DFT results

bare Ag(111), reaction NH3 → NH2* + H* (dissociative adsorption), 1.15 nm² cell by r2SCAN+rVV10 -> Bader partial charge of the reacting silver atom at the transition state 0.06 e, Bader partial charge of the reacting nitrogen atom at the transition state -1.07 e, Bader partial charge of the reacting hydrogen atom at the transition state -0.04 e